Simulation summary

formula & space group & theory & theoretical electronic band gap [eV] & measured \\
\hline
CsCl-type NiMn & - & HSEsol & 0.0 & NiMn (L1_0, P4/mmm): band gap 0 eV (a metal, no gap) \\
MgBeZn2S4 & P3m1, #156 & LC-ωPBE & 9.0 & - \\